formula & symmetry & system & functional & remark & result \\
\hline
TaC & Fm$\bar{3}$m & Ta lattice sites left vacant at random, defect-to-lattice-site ratio 12.0:100, corresponding to 24% of the tantalum positions & GGA-PBEsol & some light atoms bonded to each other & typical nearest-neighbour Ta–Ta separation 3.04 angstrom; typical nearest-neighbor distance from Ta to C 2.11 angstrom; typical nearest-neighbour C–C separation 3.00 angstrom \\
TaSi$_2$ & P6$_2$22 & Si lattice sites left vacant at random, defect-to-lattice-site ratio 3.2:100, corresponding to 5% of the silicon positions & GGA-PBEsol & - & typical nearest-neighbour Ta–Ta separation 3.20 angstrom; typical nearest-neighbor distance from Ta to Si 2.59 angstrom; typical nearest-neighbour Si–Si separation 2.55 angstrom \\